Relaxed structures from a DFT study of Mn on In's site at the P core of the 30° Shockley partial in InP (F-43m)

They can include metastable forms and reference structures, such as a clean host or a free molecule. Learned potentials proposed many of the starting structures, and made any amorphous part.

The defect in the dipole's cell (In287MnP288, charge -1, net moment 5 μB), relaxed in r2SCAN:
576
Lattice="22.3452 -20.4671 0.9988 21.172 20.4671 -0.9253 0 0 16.707" pbc="T T T"
P 13.006 9.791 -0.406
In 27.551 7.225 -0.254
P 27.519 9.78 -0.254
In 15.435 10.631 -0.275
In 29.912 10.665 -0.335
P 17.895 6.388 -0.228
P 25.145 6.375 -0.195
In 20.314 7.228 -0.192
P 20.287 9.783 -0.206
In 22.702 10.631 -0.2
P 15.468 13.193 -0.248
P 22.704 13.187 -0.16
In 17.894 14.043 -0.17
In 25.113 14.041 -0.19
In 25.217 3.82 -0.135
P 17.969 16.601 -0.076
P 25.151 16.594 -0.107
In 20.395 17.469 -0.053
In 15.843 0.435 0.033
In 22.936 0.413 0.023
P 13.515 -0.488 0.138
In 27.995 -2.979 0.235
In 13.499 -3.055 0.294
P 30.529 -7.228 0.391
P 32.976 -3.74 0.369
In 11.179 -6.494 0.489
In 32.949 -6.32 0.484
P 8.747 -7.268 0.634
P 11.18 -3.996 0.601
In 6.39 -3.022 0.786
In 35.418 -2.926 0.85
P 6.404 -0.45 0.875
In 4.078 0.462 0.999
P 42.966 -0.439 1.102
In 40.573 0.424 1.169
P 4.412 3.002 1.249
P 35.621 -0.394 1.282
In 6.869 3.822 1.315
P 6.924 6.384 1.424
In 35.926 3.888 1.52
P 9.985 -0.74 1.62
P 35.968 6.439 1.56
In 9.361 7.204 1.617
P 11.888 2.914 1.715
P 33.521 3.128 1.691
In 31.146 7.294 1.704
P 31.13 9.837 1.733
In 11.796 10.673 1.664
In 14.294 3.818 1.842
P 14.244 6.38 1.762
P 28.763 6.387 1.828
P 16.655 9.786 1.824
In 26.318 10.638 1.841
In 28.826 3.828 1.889
P 21.526 6.377 1.903
In 16.667 7.227 1.85
In 23.938 7.227 1.894
P 23.909 9.782 1.884
In 19.076 10.633 1.881
P 19.094 13.191 1.921
P 26.318 13.19 1.879
In 21.511 14.045 1.938
P 31.264 -0.453 1.98
P 19.182 2.975 1.952
P 26.427 2.97 1.957
In 21.594 3.822 1.968
P 21.572 16.603 2.031
In 23.99 17.462 2.003
P 24.173 -0.442 2.108
In 12.198 0.385 2.132
In 19.337 0.424 2.132
In 26.573 0.416 2.07
P 16.94 -0.427 2.183
P 19.532 -17.482 2.3
In 21.939 -16.62 2.252
P 22.007 -14.061 2.337
In 24.423 -13.212 2.343
In 21.99 -6.392 2.339
P 21.925 -3.837 2.263
In 17.081 -2.983 2.3
In 24.338 -2.993 2.27
In 33.509 0.662 2.333
In 17.199 -13.19 2.399
P 24.445 -10.652 2.373
P 17.199 -10.636 2.428
In 19.606 -9.792 2.377
In 26.866 -9.809 2.418
P 19.58 -7.236 2.358
P 26.856 -7.249 2.385
P 14.692 -3.841 2.411
P 29.232 -3.838 2.356
In 31.652 -2.95 2.394
In 14.736 -6.394 2.45
In 29.278 -6.395 2.46
Mn 9.958 -3.071 2.491
P 31.728 -10.685 2.561
In 12.37 -9.799 2.568
P 12.345 -7.257 2.611
P 34.164 -7.217 2.6
In 7.54 -6.377 2.722
In 36.599 -6.398 2.828
P 7.663 -3.847 2.794
In 7.895 0.391 2.782
P 36.661 -3.839 2.92
In 39.109 -3.008 3.019
P 2.98 -0.442 3.102
P 39.373 -0.459 3.239
In 0.595 0.433 3.163
In 36.983 0.375 3.35
P 8.141 2.912 3.382
P 37.099 2.959 3.572
In 10.589 3.722 3.74
P 10.586 6.31 3.727
In 34.772 7.275 3.665
In 32.379 3.99 3.806
P 32.343 6.517 3.796
In 13.001 7.213 3.832
P 13.007 9.788 3.772
In 29.926 10.674 3.832
In 27.557 7.241 3.918
P 27.526 9.794 3.92
In 15.432 10.638 3.902
P 15.457 13.201 3.93
P 15.522 2.966 3.967
P 30.035 2.968 3.964
In 17.947 3.814 4.025
In 25.216 3.824 4.037
P 17.887 6.373 3.95
P 25.152 6.38 3.979
In 20.307 7.222 3.986
P 20.288 9.78 3.97
In 22.704 10.635 3.975
P 22.719 13.193 4.015
In 17.883 14.042 4.012
In 25.131 14.056 3.977
In 30.12 0.389 4.107
P 22.814 2.97 4.063
P 17.947 16.6 4.115
P 25.2 16.615 4.066
In 20.371 17.463 4.128
P 27.73 -0.452 4.197
P 20.578 -0.438 4.205
In 15.639 0.416 4.231
In 22.971 0.418 4.188
P 23.134 -17.474 4.338
In 25.557 -16.616 4.344
In 20.712 -2.99 4.345
In 18.318 -16.628 4.397
P 25.631 -14.056 4.436
In 20.796 -13.209 4.431
P 23.206 -7.243 4.436
In 18.369 -6.393 4.449
P 18.312 -3.839 4.378
P 25.562 -3.847 4.378
In 27.981 -2.994 4.419
P 13.209 -0.444 4.357
P 18.388 -14.065 4.474
In 28.057 -13.213 4.503
P 20.811 -10.649 4.463
P 28.092 -10.648 4.518
In 15.996 -9.794 4.527
In 23.226 -9.801 4.457
P 15.969 -7.245 4.519
In 25.625 -6.403 4.462
P 32.991 -3.728 4.543
In 13.404 -3.009 4.469
P 13.598 -10.651 4.621
In 30.52 -9.796 4.629
P 30.533 -7.222 4.568
P 10.982 -3.739 4.619
In 11.105 -6.305 4.668
In 32.954 -6.312 4.659
P 8.732 -7.249 4.794
In 6.46 -3.018 4.876
In 35.459 -2.969 5.021
P 6.751 -0.445 4.979
In 4.316 0.419 5.131
In 33.594 0.655 5.132
P 42.886 -0.443 5.292
In 40.497 0.428 5.373
P 4.45 2.979 5.413
P 35.84 -0.47 5.482
In 6.892 3.807 5.461
P 6.935 6.374 5.585
In 35.952 3.897 5.678
P 35.976 6.445 5.741
In 9.365 7.204 5.784
In 11.795 10.675 5.839
P 11.838 2.883 5.921
P 33.565 3.105 5.862
P 14.229 6.359 5.944
In 31.139 7.303 5.902
P 31.126 9.843 5.912
In 14.267 3.791 6.029
In 28.814 3.833 6.03
P 28.757 6.391 6.001
In 16.656 7.215 6.025
P 16.65 9.777 5.997
In 26.313 10.626 6.016
P 19.188 2.974 6.125
P 26.417 2.97 6.13
In 21.599 3.82 6.143
P 21.527 6.375 6.079
In 23.939 7.222 6.067
P 23.904 9.777 6.06
In 19.073 10.627 6.056
P 19.097 13.186 6.093
P 26.302 13.177 6.06
In 21.513 14.045 6.107
P 31.469 -0.382 6.18
P 21.578 16.603 6.196
In 23.992 17.477 6.157
P 16.961 -0.438 6.276
P 24.146 -0.446 6.301
In 19.354 0.422 6.266
In 26.536 0.416 6.272
In 21.925 -16.617 6.431
P 21.922 -3.839 6.448
In 17.083 -2.992 6.45
P 19.514 -17.48 6.477
P 22.001 -14.058 6.514
In 24.416 -13.201 6.52
P 24.446 -10.642 6.549
P 19.578 -7.236 6.542
In 21.989 -6.394 6.521
P 14.694 -3.856 6.522
P 29.259 -3.815 6.53
In 24.334 -2.996 6.452
In 17.206 -13.187 6.576
P 17.201 -10.634 6.612
In 19.608 -9.791 6.557
In 26.869 -9.798 6.597
P 26.866 -7.237 6.562
In 14.746 -6.408 6.605
In 29.29 -6.378 6.636
In 31.681 -2.906 6.569
In 12.095 0.389 6.551
P 31.729 -10.686 6.735
In 12.372 -9.815 6.701
P 12.349 -7.271 6.689
P 34.161 -7.217 6.777
In 7.533 -6.442 6.901
In 9.955 -3.13 6.885
In 36.596 -6.401 7.018
P 7.535 -3.898 6.995
P 36.648 -3.843 7.128
In 39.088 -2.993 7.208
P 3.013 -0.426 7.185
In 7.689 0.428 7.215
In 0.618 0.434 7.278
P 39.312 -0.441 7.462
In 36.92 0.454 7.605
P 8.093 2.955 7.581
P 9.935 -0.65 7.737
P 37.099 3.009 7.762
In 34.76 7.285 7.841
In 10.561 3.739 7.939
P 10.575 6.322 7.906
P 13.006 9.79 7.947
In 32.365 3.905 7.954
P 32.352 6.458 7.962
In 12.996 7.216 8.009
In 29.91 10.648 8.014
P 15.553 2.974 8.14
P 29.998 3.001 8.129
P 17.895 6.387 8.125
In 27.55 7.221 8.098
P 20.286 9.783 8.148
P 27.514 9.776 8.098
In 15.435 10.631 8.079
P 15.468 13.193 8.106
In 30.177 0.454 8.211
P 22.81 2.967 8.243
In 17.965 3.834 8.196
In 25.217 3.819 8.218
P 25.143 6.373 8.158
In 20.314 7.227 8.161
In 22.701 10.63 8.152
P 22.702 13.186 8.193
In 17.893 14.043 8.183
In 25.111 14.037 8.156
P 25.134 16.592 8.242
P 27.783 -0.435 8.343
P 17.967 16.601 8.278
In 20.392 17.469 8.3
P 20.531 -0.433 8.391
In 15.852 0.437 8.383
In 22.935 0.412 8.376
P 23.141 -17.475 8.503
In 25.566 -16.618 8.499
In 20.694 -2.986 8.522
P 13.518 -0.484 8.487
In 18.33 -16.618 8.583
P 25.633 -14.059 8.6
In 20.8 -13.205 8.611
P 20.817 -10.646 8.641
In 23.23 -9.798 8.637
P 23.214 -7.24 8.612
In 18.357 -6.389 8.628
In 25.632 -6.395 8.638
P 18.287 -3.832 8.555
P 25.575 -3.838 8.552
In 13.544 -3.043 8.642
In 27.995 -2.979 8.588
P 18.392 -14.058 8.654
In 28.063 -13.225 8.667
P 28.092 -10.658 8.691
In 15.981 -9.792 8.705
P 15.951 -7.237 8.699
P 30.529 -7.227 8.745
P 32.976 -3.74 8.722
P 13.572 -10.628 8.799
In 30.518 -9.802 8.804
In 11.18 -6.567 8.837
In 32.949 -6.32 8.837
P 11.223 -4.054 8.855
P 8.737 -7.28 8.975
In 6.357 -3.01 9.086
In 35.418 -2.926 9.204
P 6.4 -0.444 9.22
In 4.067 0.464 9.346
P 42.966 -0.439 9.454
In 40.571 0.424 9.522
P 35.62 -0.394 9.635
P 4.41 3.002 9.601
In 6.865 3.827 9.658
P 6.923 6.387 9.775
In 35.926 3.888 9.874
P 35.968 6.439 9.914
P 9.978 -0.644 9.981
P 33.521 3.128 10.044
In 9.361 7.205 9.969
In 11.795 10.674 10.017
P 11.891 2.919 10.07
P 14.244 6.382 10.116
In 31.146 7.29 10.058
P 31.13 9.834 10.086
In 14.3 3.823 10.196
In 28.826 3.827 10.242
P 28.762 6.387 10.182
In 16.668 7.228 10.204
In 23.937 7.224 10.247
P 16.655 9.787 10.178
P 23.906 9.78 10.238
In 19.076 10.633 10.235
In 26.315 10.63 10.194
P 26.308 13.184 10.232
P 31.263 -0.453 10.333
P 19.182 2.975 10.305
P 26.426 2.969 10.31
In 21.595 3.821 10.321
P 21.525 6.377 10.257
P 19.094 13.192 10.275
In 21.511 14.045 10.292
In 26.573 0.415 10.424
P 21.57 16.603 10.385
In 23.985 17.467 10.358
P 16.943 -0.428 10.536
P 24.173 -0.442 10.462
In 12.245 0.404 10.493
In 19.341 0.425 10.486
In 21.939 -16.62 10.605
P 21.925 -3.837 10.615
In 24.338 -2.993 10.623
P 19.531 -17.482 10.653
P 22.006 -14.061 10.69
In 24.423 -13.212 10.696
P 24.445 -10.652 10.726
In 19.607 -9.792 10.73
P 19.581 -7.237 10.711
P 26.855 -7.248 10.739
In 21.992 -6.392 10.693
P 29.232 -3.838 10.71
In 17.096 -2.983 10.652
In 31.652 -2.95 10.747
In 33.509 0.662 10.687
In 17.199 -13.191 10.753
P 17.2 -10.638 10.781
In 26.866 -9.808 10.771
In 14.749 -6.404 10.802
In 29.278 -6.395 10.814
P 14.705 -3.847 10.762
In 9.966 -3.108 10.84
P 31.728 -10.685 10.914
In 12.375 -9.818 10.923
P 12.355 -7.271 10.965
P 34.164 -7.217 10.953
In 7.539 -6.433 11.074
P 7.559 -3.883 11.134
In 36.599 -6.398 11.182
In 7.83 0.423 11.153
P 36.66 -3.839 11.274
In 39.109 -3.008 11.373
P 2.978 -0.439 11.455
In 0.591 0.434 11.516
P 39.372 -0.458 11.592
In 36.982 0.375 11.704
P 8.138 2.927 11.732
P 37.099 2.96 11.926
In 34.773 7.273 12.021
In 10.595 3.722 12.1
P 10.585 6.31 12.08
P 13.006 9.788 12.125
In 32.379 3.989 12.161
P 32.344 6.517 12.151
In 13.001 7.213 12.187
In 29.928 10.664 12.188
P 15.525 2.969 12.322
P 30.035 2.968 12.318
P 17.888 6.375 12.304
P 25.152 6.38 12.333
In 20.308 7.223 12.34
In 27.558 7.24 12.272
P 20.288 9.781 12.324
P 27.526 9.794 12.274
In 15.432 10.638 12.256
In 22.704 10.635 12.33
P 15.457 13.201 12.283
In 25.132 14.053 12.338
P 22.814 2.971 12.417
In 17.951 3.816 12.379
In 25.217 3.824 12.391
P 22.719 13.194 12.369
In 17.883 14.043 12.366
P 25.196 16.615 12.418
In 22.973 0.418 12.541
In 30.121 0.389 12.46
P 17.948 16.6 12.469
In 20.372 17.464 12.484
P 27.73 -0.451 12.551
P 20.579 -0.437 12.56
In 15.653 0.421 12.589
P 23.133 -17.474 12.692
In 25.555 -16.614 12.696
P 18.315 -3.839 12.735
P 25.562 -3.847 12.731
In 20.715 -2.99 12.699
P 13.218 -0.437 12.721
In 18.318 -16.628 12.751
P 18.388 -14.065 12.828
P 25.63 -14.056 12.789
In 20.796 -13.209 12.784
P 20.811 -10.648 12.817
In 23.226 -9.801 12.811
P 23.206 -7.243 12.79
In 18.373 -6.393 12.803
In 25.625 -6.403 12.816
In 13.467 -2.992 12.832
In 27.981 -2.994 12.772
In 28.056 -13.211 12.855
P 28.092 -10.647 12.871
In 15.998 -9.797 12.882
P 15.973 -7.246 12.874
P 30.533 -7.222 12.921
P 32.99 -3.728 12.896
P 13.599 -10.652 12.982
In 30.519 -9.796 12.983
In 11.117 -6.354 13.029
In 32.953 -6.312 13.013
P 11.053 -3.768 13.055
P 8.734 -7.253 13.156
In 6.446 -3.002 13.272
P 6.741 -0.439 13.347
In 35.458 -2.969 13.375
In 4.3 0.423 13.491
In 33.594 0.654 13.485
P 42.885 -0.442 13.647
In 40.496 0.428 13.727
P 35.841 -0.471 13.837
P 4.448 2.981 13.767
In 6.888 3.812 13.82
P 6.934 6.378 13.938
In 35.953 3.897 14.032
P 35.977 6.445 14.097
In 9.366 7.205 14.139
P 33.565 3.105 14.217
In 11.795 10.675 14.193
P 11.842 2.888 14.276
P 14.231 6.361 14.298
In 31.139 7.304 14.258
P 31.127 9.845 14.271
In 14.27 3.794 14.385
In 28.814 3.834 14.385
P 21.528 6.376 14.432
P 28.757 6.392 14.355
In 16.657 7.217 14.379
In 23.94 7.223 14.421
P 16.651 9.779 14.351
P 23.905 9.778 14.415
In 19.073 10.628 14.41
In 26.315 10.626 14.373
P 19.098 13.187 14.446
P 26.304 13.178 14.417
P 31.469 -0.381 14.535
P 19.189 2.975 14.48
P 26.418 2.971 14.484
In 21.6 3.821 14.497
In 21.514 14.046 14.463
P 21.583 16.604 14.55
In 24 17.476 14.522
P 16.965 -0.436 14.634
In 19.357 0.424 14.621
In 26.537 0.416 14.625
P 24.147 -0.445 14.655
P 19.514 -17.48 14.83
In 21.925 -16.616 14.785
P 21.922 -3.839 14.803
In 17.091 -2.99 14.81
In 24.334 -2.996 14.806
P 22.001 -14.057 14.868
In 17.206 -13.187 14.93
In 24.416 -13.201 14.875
P 24.446 -10.642 14.902
In 19.608 -9.791 14.912
P 19.579 -7.235 14.898
P 26.866 -7.237 14.915
In 21.989 -6.394 14.875
P 14.703 -3.853 14.893
P 29.258 -3.815 14.883
In 31.681 -2.906 14.923
In 12.092 0.396 14.92
P 17.201 -10.634 14.967
In 26.869 -9.799 14.951
In 14.75 -6.406 14.959
In 29.29 -6.378 14.99
P 31.729 -10.686 15.088
In 12.372 -9.811 15.063
P 12.354 -7.266 15.062
P 34.161 -7.217 15.13
In 7.537 -6.443 15.273
In 9.945 -3.115 15.315
In 36.596 -6.401 15.372
P 7.533 -3.901 15.362
P 36.648 -3.844 15.482
P 3.011 -0.426 15.546
In 39.089 -2.993 15.562
In 0.617 0.434 15.633
In 7.688 0.438 15.585
P 39.312 -0.441 15.816
P 8.091 2.964 15.936
In 36.92 0.454 15.959
P 9.934 -0.628 16.085
P 37.1 3.009 16.116
In 34.76 7.288 16.196
In 10.562 3.739 16.297
In 32.365 3.906 16.308
P 10.575 6.323 16.259
P 32.352 6.458 16.317
In 12.996 7.216 16.364
P 15.553 2.974 16.494
P 29.999 3.001 16.483
In 30.178 0.454 16.565
P 22.811 2.968 16.597
In 17.963 3.834 16.55
P 20.532 -0.432 16.746
P 27.784 -0.435 16.697
P 23.141 -17.475 16.857
In 18.331 -16.618 16.937
In 25.566 -16.618 16.857
P 18.288 -3.831 16.915
P 25.576 -3.838 16.906
In 20.694 -2.985 16.878
P 18.393 -14.058 17.008
P 25.634 -14.059 16.954
In 20.8 -13.205 16.965
In 28.064 -13.227 17.024
P 28.093 -10.659 17.045
P 20.818 -10.646 16.995
In 23.231 -9.798 16.99
P 23.214 -7.24 16.966
In 18.354 -6.388 16.983
In 25.632 -6.395 16.991
In 15.98 -9.788 17.06
P 15.949 -7.233 17.057
P 13.572 -10.625 17.158
In 30.518 -9.802 17.158
